First-principles data

Measurements on PbTe (Fm-3m) find a bulk modulus of 41.1 GPa (303 K).
Task: estimate the DFT (r2SCAN) result for lead monotelluride (P63/mmc).
Answer: compression modulus 41 GPa